Computed values

Formula	Case	Theory	Remark	Interatomic separation r(Rh-Si) for the 3 Si atoms closest to Rh [Å]	Radial force constant k$_{r}$ between Rh and each of its 3 nearest Si neighbours [eV/Å²]	Interatomic distance r(Rh–Si) to the 4th closest Si atom [Å]	Rh–Si stretching force constant for the 4th nearest Si atom [eV/Å²]
c-Si	Rh substitutional, charge state q = 0, spin S = 1/2	DFT (r2SCAN)	rough, as its electronic state depends on the k-points	2.31	8.9	2.34	8.3